L12 Pt₃Al / PET-OMat-S (machine-learned potential) / longitudinal speed of sound in a polycrystal: 4.362 km/s / transverse speed of sound in a polycrystal: 2.152 km/s / elastic Debye temperature: 291.4 K
3R-CuInO₂, Ti(Cu), 1 in every 7 substituted / hybrid DFT (HSE06) (remark: doubtful: the moment doesn't fit the electron count, so bands are partly filled on this k-mesh) / computed widest gap near the Fermi level: 0.914 eV / computed gap between filled and empty levels: 0.000 eV / net spin moment of the cell: 2.75 μB / largest spin moment on one atom: 1.640 μB
YCo2P2 (space group P4/nmm), Zn substituting for Co (4-fold site), 1 in 16 / DFT-PBEsol / density of states within about 0.4 eV of the Fermi level: 0.500 states/eV per atom / spin polarisation near the Fermi level: 1.43 % / largest spin moment on one atom: 0.483 μB
YScCS(112̄0) (space group P6₃mc, #186), 8.9 Å thick film / optPBE-vdW / electron affinity: 3.67 eV
ZrMn₆AlIn₃Sn₂ (space group P6̄m2, #187) / BEEF-vdW (remark: doubtful: it includes the strain energy of another functional's geometry) / energy of mixing from ZrMn6AlSn5 and ZrMn6AlIn5 in the P-6m2 structure: 37.52 meV/atom
YPd₂ZnGa₂(101̄0) (space group P3̄m1, #164), 11.0 Å thick film / DFT-PBEsol / work function: 4.52 eV
BaAl₄ (space group I4/mmm, #139), K(Ba), x_K = 20% / DFT (LDA) / density of states within about 0.4 eV of the Fermi level: 0.283 states/eV per atom
Y₃PdZn₃Ge₂ (space group P31m, #157), Zn(Ge)⁰, 54-atom simulation cell, with respect to the elemental phases / PET-OMat-S (machine-learned potential) / formation energy: 1.25 eV
KCaBrI₂(0 1 0) (space group P2₁/m, #11), 6.9 Å thick film / DFT (r2SCAN) / computed band gap: 4.07 eV
Hf₂Mn₃Ga (space group P6₃/mmc, #194), Al(Ga), 1 in every 6 substituted / optB88-vdW (remark: doubtful: it includes the strain energy of another functional's geometry) / substitution energy: -0.10 eV
CaTi₂Ir₂(1 0 0) (space group I4/mmm, #139), 4.2 Å thick film / HSEsol+SOC / work function: 3.25 eV
YAu₈Al₂(1 1 0) (space group C2/m, #12), 12.1 Å thick film / PET-OMAD-S (machine-learned potential) / surface energy: 1.21 J/m2
Ni2Cu (space group C2/c), (001) surface, 10.1 Å film / HSEsol (remark: doubtful: the cells may be in different spin or electronic states, so their differences needn't come from the stated change) / density of states within about 0.2 eV of the Fermi level: 0.233 states/eV per atom / spin polarisation near the Fermi level: 7.14 % / largest spin moment on one atom: 0.974 μB
FrCdP(1 0 0) (space group P4/nmm, #129), 15.7 Å thick film / DFT (r2SCAN) / computed smallest direct gap: 0.609 eV
MgV2P2O10 (space group C2/m), neutral O vacancy (site 1 of 4), 30-atom cell / DFT (r2SCAN) / net spin moment of the cell: 6 μB / largest spin moment on one atom: 2.056 μB
SrPdNiSb₂(1 0 0) (space group P4/nmm, #129), 4.5 Å thick film / DFT-PBEsol / computed band gap: 0.00 eV
CrB-type VB / DFT (r2SCAN) / formation energy: -0.92 eV/atom; vs measured: formation enthalpy = -138.49 kJ/mol (298 K)
NbNi₂Si₂(1 0 0) (space group I4/mmm, #139), 7.2 Å thick film / rMS-RPBEl / density of states within about 0.2 eV of the Fermi level: 0.774 states/eV per atom
Y₆NiSi₂ (space group P6̄2m, #189) / DFT (r2SCAN) / computed band gap: 0.00 eV
Hf₃Nb₂C₃N₂, (110) surface slab, ca. 9 Å thick, in the ordered crystal's own setting, outermost C sites occupied by B / hybrid DFT (HSE06) / computed band gap: 0.00 eV
NbB₃ (space group C2/c, #15), Ta(Nb), x_Ta = 25% / SCAN / density of states within about 0.4 eV of the Fermi level: 0.229 states/eV per atom
NbGaF₆ (space group P1̄, #2) / DFT-PBEsol / volume: 19.3 Å³/atom
Ta₄NiAl (space group P4/mcc, #124), Heᵢ⁰, simulation box of 24 atoms / DFT (r2SCAN) / density of states within about 0.4 eV of the Fermi level: 0.652 states/eV per atom
Nb₂WRuO₈ (space group Cmmm, #65) / DFT (r2SCAN) / formation energy: -2.25 eV/atom
Sr₂GeO₄ (space group P2₁/c, #14), P(O) (site 1 of 4), 1 in every 16 substituted / r2SCAN+rVV10 / substitution energy: 5.90 eV
Ta₉VMo₆ (space group Cm, #8), dopants on mutually distant sites / DFT (r2SCAN) / density of states within about 0.4 eV of the Fermi level: 0.887 states/eV per atom / interaction energy of the pair (negative for attraction): -0.084 eV
B1 ZrN / DFT-PBEsol / formation energy: -1.97 eV/atom; vs measured: formation enthalpy = -87 kcal/mol (298 K)
HfS₃ (space group P2₁/m, #11), Ru(S) (site 2 of 3), x_Ru = 16.7% / PBEsol+DMFT (remark: doubtful: the cells may differ in a second way, such as a distortion that only some of them made, so their differences needn't come from the stated change) / largest lasting moment of a d shell in the paramagnet: 0.822 μB / largest instantaneous moment of a d shell: 1.624 μB
K₄InCl₅ (space group I4/m, #87) / DFT (LDA) / computed band gap: 3.17 eV
TaZnAl₂ (space group P4/mmm, #123), V(Ta)⁰, 32-atom simulation cell, with respect to the elemental phases / BEEF-vdW / formation energy: -0.24 eV
AlB2-type VB₂, S(B), 1 in every 16 substituted / GAM / density of states within about 0.4 eV of the Fermi level: 0.423 states/eV per atom
MgZnIn, (112̄0) surface slab, thickness ≈ 9 Å, Tl substituted for the outermost In / HSE12+SOC / computed band gap: 0.00 eV